Computed values

At the DFT-r2SCAN level, Co3Si5 (space group No. 164) shows an E_f of -0.40 eV per atom.
According to DFT-r2SCAN, LiScP (space group No. 189) has an E_f of -1.09 eV per atom.
At the DFT-r2SCAN level, Li2Cu2O3 (space group No. 15) shows an E_f of -1.25 eV per atom.
According to DFT-r2SCAN, SrPd3Si5 (space group No. 59) has an E_f of -0.43 eV per atom.
According to r²SCAN+rVV10, BiCuTiO4 (space group P21/c) has an E_f of -2.03 eV per atom.
According to r²SCAN+rVV10, In3AsS6 (space group No. 1) has an E_f of -0.59 eV per atom.
At the r²SCAN+rVV10 level, AuVSe3 (space group No. 11) shows an E_f of -0.53 eV per atom.
According to r²SCAN+rVV10, NiAuO2(NO3) (space group No. 67) has an E_f of -0.41 eV per atom.